| Crystal | Case | Method | Zero-point energy correction to the pre-reaction adsorption energy [eV] |
|---|---|---|---|
| Si(100)-(2×1) slab fully H-capped at the dimers, one H per dimer atom | etch step (*Si)2(*SiH)SiCl + HCl(g) → (*Si)(*SiH)SiCl2 + *SiH (HCl breaking the Si-Si back bond), 1.18 nm^2 surface supercell | r2SCAN+rVV10 | 0.04 |